When YRhSe3 (C2/m) (no spin) is calculated with r2SCAN+rVV10, the calculated band gap is 0.65 eV. When KCuCl3 (Pnma) is calculated with r2SCAN+U, the largest altermagnetic splitting is 0.07 eV, the mean altermagnetic splitting is 0.011 eV and the lead of the best altermagnetic order over the best other is 0.8 meV per magnetic atom. We ran the RPA on formation and cohesion (on r2SCAN's orbitals) on Na$_2$TeI$_6$ (P312, No. 149) and found that its formation energy by the RPA is -0.71 eV per atom and its cohesive energy by the RPA is 1.97 eV per atom. When Cr$_3$GaC (Pm$\bar{3}$m, No. 221) (double counting: fixed, bands: pbesol, kelvin: 600) is calculated with PBEsol+DMFT at 600 K with a fixed double counting, the magnetic ions' share of the states at the poorer edge of the gap by DMFT, taken as 0 if there is no gap or a wide band sets it is 0.00 %.